Computed values

Task: estimate the r2SCAN meta-GGA result for the Cu<sub>Au</sub> defect (12-fold site) in MgAu<sub>5</sub>Al in P4/mmm (substitution level 1/20).
Answer: a-axis lattice constant 4.218 Å, cell length c 6.925 Å, mean dopant–neighbour distance over the 12 closest atoms 2.880 Å and relative change in volume per atom -1.011 %

Q: What does HSE06 hybrid DFT give for the (001) facet of TiV in P4/nmm (12.9 Å thick film) (remark: doubtful: it includes the strain energy of another functional's geometry)?
A: The surface energy is 1.5 J/m².

Task: estimate the r2SCAN meta-GGA result for the Ta<sub>V</sub> defect in Ti<sub>2</sub>V<sub>2</sub>GeSi in P4mm (substitution level 1/8).
Answer: DOS near E<sub>F</sub> (about ±0.4 eV) 0.552 states/eV per atom

Task: estimate the DFT-LDA result for the Cl<sub>S</sub> defect (site 1 of 3) in a sheet of InAlS<sub>3</sub> (substitution level 1/24).
Answer: computed width of the largest electronic gap close to E<sub>F</sub> 1.780 eV and computed electronic gap between occupied and empty levels 0.000 eV

Task: estimate the AM05 result for Hf<sub>2</sub>Ta<sub>4</sub>Si<sub>3</sub>Ge in Amm2 (remark: doubtful: it includes the strain energy of another functional's geometry).
Answer: excess enthalpy over a mechanical mixture of P4/mbm HfTa<sub>2</sub>Si<sub>2</sub> and P4/mbm HfTa<sub>2</sub>Ge<sub>2</sub> -0.268 meV atom⁻¹

Q: What does HSE06 hybrid DFT give for the Sb<sub>As</sub> defect (site 4 of 4) in In<sub>4</sub>GaPAs<sub>4</sub> in Cm (25% Sb doping)?
A: The computed width of the largest electronic gap close to E<sub>F</sub> is 0.409 eV and the computed electronic gap between occupied and empty levels is 0.409 eV.

Task: estimate the r2SCAN+D3(BJ) result for a two-dimensional crystal of ZrSnSSe<sub>3</sub> in Pm (layer count 1).
Answer: effective mass of electrons 0.64 mₑ

Task: estimate the r2SCAN+SOC result for Sc<sub>2</sub>W<sub>2</sub>C<sub>3</sub> in C2/m.
Answer: DOS near E<sub>F</sub> (about ±0.2 eV) 0.305 states/eV per atom

Task: estimate the DFT-LDA result for a (11-20) thin film of Ti<sub>2</sub>GaN (thickness t ≈ 9 Å (ordered-cell indices), Hf substitution at the outermost Ti sites).
Answer: DOS near E<sub>F</sub> (about ±0.2 eV) 0.600 states/eV per atom and maximum local spin moment 0.001 Bohr magnetons

Q: What does DFT (PBEsol) give for the neutral Sn<sub>Pt</sub> defect in Hf<sub>6</sub>PtSn in Pm-3 (32-atom supercell, elemental reference states)?
A: The energy of formation is 0.5 eV.

Task: estimate the MACE-MPA-0 (machine-learned potential) result for the neutral V<sub>Fe</sub> defect (11-fold site) in FeNiB in Pmma (36-atom supercell, elemental reference states).
Answer: energy of formation 1.4 eV

Q: What does MACE-MPA-0 (machine-learned potential) give for SrCa<sub>2</sub>Zn<sub>2</sub>Si<sub>2</sub> in R-3m (remark: without LO-TO splitting)?
A: The highest-frequency Γ mode without LO–TO splitting is 271 cm-1.

Q: What does r2SCAN meta-GGA give for a (010) thin film of MnB<sub>4</sub> (ca. 11 Å thick, outermost boron exchanged for gallium) (remark: doubtful)?
A: The E<sub>vac</sub> − E<sub>F</sub> is 4.4 eV.

Task: estimate the r2SCAN meta-GGA result for the (11-20) facet of Sc<sub>2</sub>TeS in P6<sub>3</sub>/mmc (3.8 Å thick film).
Answer: average distance from each atom to its closest neighbor 2.586 Å, vertical distance between the film's topmost and bottommost nuclei 3.274 Å and minimum distance between any two atoms 2.492 Å

Q: What does MACE-MPA-0 (machine-learned potential) give for TiNbMn<sub>4</sub> in P-3m1?
A: The isotropic shear modulus μ (Hill approximation) is 57.32 GPa, the VRH Young's modulus is 155.5 GPa, the elastic constant C<sub>11</sub> is 273.6 GPa, the elastic constant C<sub>12</sub> is 157.4 GPa, the elastic constant C<sub>13</sub> is 127.0 GPa and the elastic constant C<sub>33</sub> is 260.3 GPa.

Task: estimate the AM05 result for Y<sub>4</sub>PtZn<sub>2</sub>Al in R-3m.
Answer: DOS near E<sub>F</sub> (about ±0.4 eV) 0.605 states/eV per atom

Q: What does r2SCAN meta-GGA give for the neutral Ir<sub>Al</sub> defect in Ti<sub>2</sub>Fe<sub>2</sub>IrRhAl<sub>2</sub> in P-4m2 (supercell size: 32 atoms) (remark: doubtful: the moment doesn't fit the electron count, so bands are partly filled on this k-mesh)?
A: The net magnetic moment of the simulation cell (spin only) is 2.87 Bohr magnetons and the maximum local spin moment is 1.534 Bohr magnetons.

Task: estimate the r2SCAN meta-GGA result for the Te<sub>As</sub> defect (site 4 of 4) in GaAl<sub>4</sub>PAs<sub>4</sub> in Cm (substitution level 1/16).
Answer: a-axis lattice constant 20.77 Å, lattice parameter b 4.010 Å, cell length c 5.643 Å, mean dopant–neighbour distance over the 4 closest atoms 2.690 Å and relative change in volume per atom 1.099 %

Q: What does HSE06 hybrid DFT give for BaMg3 in Fm-3m?
A: The computed band gap E<sub>g</sub> is 0.0 eV.

Q: What does r2SCAN meta-GGA give for the (11-20) surface of TiSiC2 in P3m1 (6.5 Å film)?
A: The ionisation energy is 4.3 eV.

Task: estimate the HSE06 hybrid DFT result for the (100) facet of Mg<sub>2</sub>Cd<sub>3</sub>S<sub>5</sub> in I-4m2 (8.2 Å thick film).
Answer: average distance from each atom to its closest neighbor 2.440 Å, vertical distance between the film's topmost and bottommost nuclei 7.195 Å and minimum distance between any two atoms 2.374 Å

Task: estimate the r2SCAN meta-GGA result for the Mg<sub>Sb</sub> defect in LiCu<sub>2</sub>SbSe<sub>4</sub> in I-42m (substitution level 1/4).
Answer: substitutional energy -1.0 eV

Task: estimate the SevenNet-l3i5 (machine-learned potential) result for TiVN in P2<sub>1</sub>/c.
Answer: average volume per atom 11 A^3/atom

Task: estimate the r2SCAN meta-GGA result for RhCu in I4<sub>1</sub>/amd.
Answer: average volume per atom 13 A^3/atom

Task: estimate the r2SCAN meta-GGA result for Sb substituting for Si (4-fold site) in Ca2Ni4AlSi3 in C222 (1 in 9).
Answer: substitutional energy 0.2 eV

Task: estimate the HSE06 hybrid DFT result for a neutral Ca vacancy (site 2 of 2) in Ca2SnGeTe4 in P2/m (32-atom cell, from the pure elements) (remark: doubtful: it includes the strain energy of another functional's geometry).
Answer: energy of formation 4.4 eV

Task: estimate the HSE06 hybrid DFT result for ZrNiCuSi<sub>2</sub> in I-4m2.
Answer: DOS near E<sub>F</sub> (about ±0.2 eV) 0.201 states/eV per atom

Task: estimate the optB86b-vdW result for Au2Ag in I4/mmm.
Answer: DOS near E<sub>F</sub> (about ±0.2 eV) 0.308 states/eV per atom and average v<sub>F</sub> 10.86 10⁵ m/s

Task: estimate the DFT (PBEsol) result for Ca2Ir2In in P4/mbm.
Answer: elastic constant C<sub>33</sub> 131.9 GPa, elastic constant C<sub>44</sub> 35.02 GPa, VRH Poisson's ratio 0.312, polycrystalline P-wave velocity 3.977 km/s, v<sub>t</sub> (polycrystal) 2.077 km/s and Debye temperature (elastic) 249.4 K

Task: estimate the HISS result for the (100) facet of Fr<sub>4</sub>RbBr<sub>5</sub> in Immm (10.2 Å thick film).
Answer: computed band gap E<sub>g</sub> 5.0 eV

Task: estimate the r2SCAN meta-GGA result for MgYCo<sub>2</sub>Cu<sub>2</sub> in Imm2.
Answer: mean separation ⟨d⟩ between cobalt and its 6 closest neighbors 2.483 Å

Task: estimate the r2SCAN+SOC result for a neutral Al vacancy (next to 10 Al) in YRuAl11 in P-1 (26-atom cell).
Answer: DOS near E<sub>F</sub> (about ±0.4 eV) 0.346 states/eV per atom